Q: What does r2SCAN (on a learned potential's structures, which DFT didn't relax again where its forces were small, with any size correction from that potential's own relaxations) give for Sr2ZnHfO5 (strontium zinc hafnium oxide) (Ima2) (ion: Cu, by: interstitial, directions: 1)?
A: The migration barrier for interstitial Cu along the easiest path is 0.77 eV.